Calculations on Mg2SnGeO6 (space group Cm) (1 + 1 superlattice) with DFT (LDA) (remark: doubtful: it includes the strain energy of another functional's geometry) yield a ΔE_f of -2.14 eV per atom. Calculations on In2Al2PNSb2 (space group P3m1) (2 + 2 superlattice) with SevenNet-0 (machine-learned potential) yield a ΔE_f of -0.09 eV per atom. Calculations on Ru2NiPtGeSi3 (space group Pm) (2 + 2 superlattice) with revPBE (remark: doubtful: it includes the strain energy of another functional's geometry) yield a ΔE_f of -0.52 eV per atom. With revPBE+D3(BJ), we obtain for Ga3AsSb2 (space group P3m1) (remark: doubtful: it includes the strain energy of another functional's geometry) a ΔE_f of -0.11 eV per atom. With PET-OMAD-S (machine-learned potential), we obtain for Al2Ga2P3N (space group Cm) (2 + 2 superlattice) a ΔE_f of -0.45 eV per atom. Calculations on Cd4TeSSe2 (space group P3m1) (superlattice with 1/1 periodicity) with DFT (r2SCAN) yield a ΔE_f of -0.69 eV per atom. Calculations on AgAlSeS (space group I2_12_12_1) (superlattice with 1/1 periodicity) with PET-OMAD-S (machine-learned potential) yield a ΔE_f of -0.66 eV per atom. With SevenNet-l3i5 (machine-learned potential), we obtain for Co4NiPtCu2 (space group P2/m) (2 + 2 superlattice) a ΔE_f of 0.03 eV per atom. Calculations on TiNbRu4Al2 (space group P4/mmm) (superlattice with 2/2 periodicity) with revPBE (remark: doubtful: it includes the strain energy of another functional's geometry) yield a ΔE_f of -0.65 eV per atom. Calculations on HgZnSTe (space group P3m1) with SevenNet-0 (machine-learned potential) yield a ΔE_f of -0.35 eV per atom. With revPBE, we obtain for D019 Ti3Ga (space group P63/mmc) (remark: doubtful: it includes the strain energy of another functional's geometry) a ΔE_f of -0.28 eV per atom. With PET-OMat-S (machine-learned potential), we obtain for Heusler LiAg2Sn a ΔE_f of -0.24 eV per atom. Calculations on Li2Mg2BiAs (space group Pmm2) (3 + 3 superlattice) with DFT-PBE (remark: doubtful: it includes the strain energy of another functional's geometry) yield a ΔE_f of -0.51 eV per atom. With DFT (r2SCAN), we obtain for antifluorite Mg2Ge (space group Fm-3m) a ΔE_f of -0.35 eV per atom. As measured, it has a formation enthalpy of -115 kJ/mol (CaF2 type (C1), 298 K). Calculations on CeCuZnP2 (space group P3m1) with DFT-PBE yield a ΔE_f of -0.75 eV per atom. Calculations on WRe3 (space group P-6m2) with DFT-PBEsol yield a ΔE_f of 0.14 eV per atom. Calculations on Pb2SiGeC4 (space group P3m1) (superlattice with 2/2 periodicity) with DFT-PBE yield a ΔE_f of 0.95 eV per atom. With PET-OMAD-S+D3(BJ) (machine-learned potential), we obtain for an isolated sheet of MoSe2 a ΔE_f of -0.53 eV per atom. Calculations on TiGaAl2Sb2As2 (space group P-4m2) (superlattice with 2/2 periodicity) with rVV10 yield a ΔE_f of -0.20 eV per atom. With PET-MAD-S 1.6 (machine-learned potential), we obtain for Hf2MoWN4 (space group P-6m2) (superlattice with 2/2 periodicity) a ΔE_f of -1.02 eV per atom. Calculations on Th2SiGeTe2 (space group P4/mmm) (superlattice with 1/1 periodicity) with rev-vdW-DF2 (remark: doubtful: it includes the strain energy of another functional's geometry) yield a ΔE_f of -0.99 eV per atom. Calculations on NiCuAl (space group I4mm) with DFT-PBE yield a ΔE_f of -0.35 eV per atom. With MACE-MPA-0 (machine-learned potential), we obtain for Yb2RbTlS2Se2 (space group R3m) (superlattice with 1/1 periodicity) a ΔE_f of -1.22 eV per atom. With PET-MAD-S 1.6 (machine-learned potential), we obtain for α-Mg3Sb2 a ΔE_f of -0.50 eV per atom. As measured, Mg3Sb2 (P-3m1) has a formation enthalpy of -68.1 kcal/mol, or -0.591 eV/atom. Calculations on an isolated sheet of Ti2Te2P with SCAN (remark: doubtful: it includes the strain energy of another functional's geometry) yield a ΔE_f of -0.99 eV per atom. With r²SCAN+D3(BJ), we obtain for a sheet of Ge2P2Te (remark: doubtful: it includes the strain energy of another functional's geometry) a ΔE_f of 0.18 eV per atom. With DFT-PBE, we obtain for CoNiSi2Ge2 (space group R-3m) (superlattice with 4/4 periodicity) (remark: doubtful: it includes the strain energy of another functional's geometry) a ΔE_f of -0.27 eV per atom. With DFT-PBEsol, we obtain for PtNiGe2 (space group Pmn2_1) (remark: doubtful: it includes the strain energy of another functional's geometry) a ΔE_f of -0.42 eV per atom. With DFT-PBE, we obtain for In4AlGaAs4Sb2 (space group P3m1) (superlattice with 1/1 periodicity) (remark: doubtful: it includes the strain energy of another functional's geometry) a ΔE_f of -0.21 eV per atom. Calculations on CdHg2Zn3Se3S3 (space group Cm) (2 + 2 superlattice) with MACE-MPA-0 (machine-learned potential) yield a ΔE_f of -0.51 eV per atom. With DFT (LDA), we obtain for TaNbCN (space group P3m1) (remark: doubtful: it includes the strain energy of another functional's geometry) a ΔE_f of -1.06 eV per atom. With rSCAN, we obtain for Pb2CSn (space group P3m1) (remark: doubtful: it includes the strain energy of another functional's geometry) a ΔE_f of 0.76 eV per atom.